dissociative (e,2e) reaction of gas-phase SiCl2(NH2) leading to neutral SiCl(NH2) and the Cl⁺ ion / CCSD(T)//ωB97X-D3(BJ) (remark: not checked against measurements) / 0 K thermochemical threshold energy: 15.54 eV
amorphous Si3N4 film surface with NH2 and NH site densities of 4.3 and 4.3 nm⁻², respectively, reaction triazole → C2H2N3* + H* (by N-H scission, opening one of the surface's Si-N bonds; triazole = 1,2,4-triazole), 1.16 nm² cell / optB88-vdW//r2SCAN+rVV10 (remark: r2SCAN+rVV10 missed its lab check on barriers; a lower path may exist; an unconfirmed saddle; its edge-sharing tetrahedra may be unusually reactive; one patch of a glass that a learned potential made; the slab has a lower form) / E_a from the adsorbed state: 0.88 eV / transition-state energy referenced to the reactants at infinite separation: -0.25 eV